* aluminum antimonide (AlSb) (F-43m, No. 216), (111) biaxial strain, ε_∥ = +2%, ε_⊥ = 0: GLLB-SC theoretical minimum direct band gap 2.099 eV [expt.: unstrained AlSb (zincblende, F-43m): smallest direct gap = 2.3 eV (295 K, critical point E0, electroreflectance)]
* CdThNAs (R-3m, No. 166), under uniaxial strain of -1.5% in the [11-20] direction: r2SCAN+rVV10 theoretical minimum direct band gap 0.811 eV
* AlIn2P2As (I-4m2, No. 119), at 3 GPa: HSE theoretical minimum direct band gap 1.978 eV
* K6OPo2 (P-3m1, No. 164): HSE theoretical minimum direct band gap 2.053 eV
* HfS (I41md), -1% biaxial strain in the (001) plane: HISS theoretical minimum direct band gap 0.630 eV, elastic strain energy 3.842 meV per atom, mean biaxial stress (tension positive) -3.682 GPa
* Y2CN2O2 (P63/mmc, No. 194): HSE theoretical minimum direct band gap 5.195 eV
* NaZnAsO4 (I-4): HSE12s theoretical minimum direct band gap 5.681 eV
* sodium fluoride (NaF) (P63/mmc, No. 194): HSE theoretical minimum direct band gap 7.667 eV [expt.: NaF (Fm-3m): band gap = 11.5 eV (approximate value)]
* PtBaSeO6 (P312, No. 149): r²SCAN theoretical minimum direct band gap 2.559 eV
* GaAl2As3 (C222): HSE theoretical minimum direct band gap 2.132 eV, m_h* (harmonic average over directions) 0.218 m0
* NaMgSb (F-43m): r²SCAN theoretical minimum direct band gap 1.718 eV
* HgAsP (P3m1, No. 156): HSEsol (remark: doubtful: the gap is so narrow that the bands may be crossed or inverted) theoretical minimum direct band gap 1.103 eV
* LuHAt2 (P63/mmc, No. 194), at 2 GPa: HSE06+D3 theoretical minimum direct band gap 3.464 eV
* stannite HgCu2GeS4: HSE12s+SOC theoretical minimum direct band gap 1.458 eV [expt.: HgCu2GeS4 (high-temperature orthorhombic, Pmn21): band gap = 1.6 eV]
* InHBr (Immm, No. 71): DFT-LDA theoretical minimum direct band gap 0.953 eV
* TiCs2F4Cl2 (C2/m, No. 12): DSH theoretical minimum direct band gap 8.161 eV
* GeSiC2 (P-6m2), at 3 GPa: HSE06+D3(BJ) theoretical minimum direct band gap 2.300 eV
* YFrTe2 (P63/mmc, No. 194): HSE theoretical minimum direct band gap 2.498 eV, m_h* (harmonic average over directions) 0.441 m0
* NbK3S4 (I-43m, No. 217): WC theoretical minimum direct band gap 2.171 eV
* tellurium disulfide (TeS2) (C2, No. 5): HSE theoretical minimum direct band gap 2.267 eV
* MgCd4Se5 (I-4m2, No. 119): HSE theoretical minimum direct band gap 1.836 eV
* CsRbLi2HfSe4 (P2): AK13 theoretical minimum direct band gap 3.698 eV
* SnSe2O6 (P21/c, No. 14), (100) biaxial strain, ε_∥ = +2.4%, ε_⊥ = 0: r2SCANh theoretical minimum direct band gap 4.840 eV
* Lu2Cl3I3 (P-6, No. 174), at the lattice parameters of La2Cl3I3: DD-RSH-CAM theoretical minimum direct band gap 4.861 eV